Simulation summary

formula  space group  case  theory  min. optical phonon freq. at Γ (imag. as negative) [cm-1]
BaTeH6  C2  -  r2SCAN  65.34
OsNb8  I4/mmm, #139  -  PET-OMat-S (machine-learned potential)  102.5
CO2-III  Cmce  at 2 GPa  HSE06+D3  77.44
LiMgP  P4/nmm, #129  -  BEEF-vdW  163.6